tetragonal CaMoO$_{4}$ (calcium molybdenum oxide) [P4/nbm, tetragonal] by PBEsol → formation energy per atom -2.55 eV per atom; vs lab value: CaMoO4 (I41/a): formation enthalpy = -372.3 kcal/mol (298 K)